Simulation summary

Task: estimate the PBEsol on HSE06 geometries result for Be replacing Si complexed with Ti replacing Si (BeSi–TiSi) in 4H-CSi (4H polytype, charge 0, spin 1, on the hexagonal site of Si and the quasi-cubic site of Si, about Cs symmetry, nucleus: C with 3 Si at 1.86 to 1.87 Å and 1 Be at 2.05 Å, with the most spin, mean of 2 alike).
Answer: ¹³C Fermi contact term a 17.9 MHz, ¹³C anisotropic hyperfine parameter b (A∥ = a + 2b) 13.6 MHz and N↑ − N↓ in the atom's Voronoi cell 0.323 electrons

Q: What does optB86b-vdW on r²SCAN geometries give for vacancy-assisted Ca migration in hexagonal B2Ta (space group P6/mmm, #191) (substitutional on the Ta site, paired with V_Ta) (remark: the same calculation in r2SCAN missed its lab check)?
A: The Q at fixed vacancy concentration is 6.35 eV.

Q: What does r²SCAN+rVV10 give for Ru(EtCp)2 adsorbed on bare MgO(100) (coverage 0.71 per nm², intact)?
A: The net charge of the adsorbed species by Bader partitioning is -0.11 e and the VL shift upon adsorption is -0.14 eV.

Task: estimate the HISS result for Y replacing Zr (YZr) in monoclinic O2Zr (total magnetic moment 2 μB for q = +1 and 1 μB for q = 0, metastable configuration at q = 0) (remark: the same atoms are lower as another defect; such values missed their lab check).
Answer: vertical PL energy, conduction band electron captured by the defect at q = +1 3.70 eV

Q: What does PBEsol on r²SCAN geometries give for vacancy-assisted Ru migration in hexagonal NTa (space group P-62m, #189) (substitutional on the Ta site, paired with V_Ta) (remark: not checked against measurements; may not be converged with the cell's size)?
A: The solute–vacancy binding energy (positive = attractive) is 0.09 eV.

Task: estimate the B3LYP-D4/C-PCM result for the first transition state in the aqueous cleavage of the Si-O bond of SiH(SiH3)2-OH (a cluster model of silicon) by water (3 further explicit waters, in pure water, associative path; at this point: Si-O forms and 2 H transfers).
Answer: distance between the central Si and the leaving O 1.735 Å, imag. freq. (abs. value) 682 cm⁻¹, Si···O distance for the bond being formed 1.849 Å and entering group–reaction centre–leaving group angle 85 degrees

Q: What does r²SCAN give for an O atom (bonded to 1 Ga and 2 Zn; to 1 Ga and 3 Zn without the defect; 3.72 Å from the defect) at an O vacancy (charge 0; the missing O was bonded to 4 Zn; nearest metals Zn at 1.6 Å, Zn at 1.9 Å, Zn at 1.9 Å, Zn at 3.0 Å and In at 3.6 Å) in non-crystalline In–Ga–Zn oxide with [In]:[Ga]:[Zn] = 1:1:4 (remark: not checked against measurements; a learned potential made the glass; with the core hole its sign may differ)?
A: The initial-state O 1s core-level shift (CLS) from the mean O binding energy in the defect-free film is -0.43 eV and the O 1s binding energy shift in the initial-state approximation, relative to the same atom without the defect is -0.25 eV.

Task: estimate the r²SCAN+rVV10 result for the reaction Pb (adatom) + Si (top layer) → Pb (top layer) + Si (adatom) (an adatom's exchange into the top layer) on clean Si0.75Ge0.25(001)-(2×1) with a_in-plane = a_Si (ε = −1.0%) (2.36 nm² simulation cell) (remark: one random arrangement of the alloy).
Answer: ZPE correction to the reaction energy -0.01 eV